DFT results

With r2SCAN+rVV10, we obtain for Te substituting for Br (2-fold site) in Mo2SBr2 [Cmcm] (1 in 12) a theoretical largest E_g near the Fermi energy of 0.832 eV and a theoretical E_gap (HOMO-LUMO) of 0.059 eV. In the lab, Mo2SBr2 (Cmcm) shows a band gap of 1.64 eV (single crystal, direct, freshly cleaved bulk crystal surface, p-type, scanning tunneling spectroscopy).

With DFT-PBEsol, we obtain for a substitutional P impurity at the Ge site in zinc blende SiGe [F-43m] (1 of 16 replaced) a theoretical largest E_g near the Fermi energy of 0.470 eV and a theoretical E_gap (HOMO-LUMO) of 0.000 eV. Experiment gives Si0.5Ge0.5 (alloy, amorphous) an optical gap of 1.45 eV (film, hydrogenated a-Si,Ge:H, about 50 at.% Ge, glow discharge, Tauc plot).